DFT results

Formula	Space group	System	Functional	Density of states within about 0.2 eV of the Fermi level [states/eV per atom]	Shear modulus (Hill average) [GPa]	Young's modulus (Hill average) [GPa]	Elastic constant C11 [GPa]	Elastic constant C12 [GPa]	Elastic constant C44 [GPa]
Mo₃Pd	Pm3̄n, cubic	lattice parameters set to Nb₃Pd values	GGA-PBEsol	1.174	52.92	142.4	297.4	82.05	31.47